Simulation summary

Ti$_4$NiIr$_3$ in I4/mmm, no. 139, (101) face, terminated by Ni over Ti | r²SCAN | workfunction: 4.07 eV